Formula  Space group  System  Theory  Remark  ΔEf [eV]
YbBi₂O₄Cl  P4/mmm, No. 123  neutral Cl interstitial, 32 atoms per supercell, pure elements as reference  TPSS  doubtful: it includes the strain energy of another functional's geometry  2.1
Ag₆ZnGa  P4/mmm, No. 123  neutral Zn vacancy, 32 atoms per supercell, pure elements as reference  r2SCAN meta-GGA  -  0.7
Y₂In₅Sn  Pbam, No. 55  neutral O interstitial, 32 atoms per supercell, pure elements as reference  r2SCAN+D3(BJ)-ATM  -  -2.4
ScZr₃Zn₈  P3m1, No. 156  neutral Zr vacancy (next to 1 Sc, 12 Zn and 3 Zr), 36 atoms per supercell, pure elements as reference  MACE-MPA-0 (machine-learned potential)  -  1.7
BaZnGa  Pnma, No. 62  neutral Ga vacancy, 24 atoms per supercell, pure elements as reference  r2SCAN+D4  -  1.0
Mg₂Cd₄SeTe₅  Pmm2, No. 25  neutral Te vacancy (site 3 of 5), 24 atoms per supercell, pure elements as reference  r2SCAN+rVV10  -  2.7
Cs3MnH5  I4/mcm  neutral H interstitial, 36-atom cell, from the pure elements  HSE06 hybrid DFT  doubtful: it includes the strain energy of another functional's geometry  0.5
TaNbW₂Co₁₂  P3m1, No. 156  neutral Co vacancy (next to 8 Co, 2 Nb, 1 Ta and 1 W), 48 atoms per supercell, pure elements as reference  SOGGA  doubtful: it includes the strain energy of another functional's geometry  2.4
Cu₆BiO₈  Fm-3m, No. 225  neutral C interstitial, 30 atoms per supercell, pure elements as reference  SevenNet-0 (machine-learned potential)  -  1.0
InGaAl₂P₄  I-4, No. 82  neutral P vacancy, 32 atoms per supercell, pure elements as reference  r2SCAN meta-GGA  -  3.7
Mg₂Cd₃ZnTe₆  Cm, No. 8  neutral Zn on the Mg site (site 2 of 2), 36 atoms per supercell, pure elements as reference  HSE06 hybrid DFT  doubtful: it includes the strain energy of another functional's geometry  0.9
CdHg₂S₃  I-4m2, No. 119  neutral Cd vacancy, 30 atoms per supercell, pure elements as reference  DFT (PBEsol)  -  3.5